When a Sb substitutional on Si in orthorhombic magnesium silicide (Mg2Si) [#62] (sublattice concentration 1/16) is calculated with DFT-PBEsol, the energy of substitution is -0.6 eV.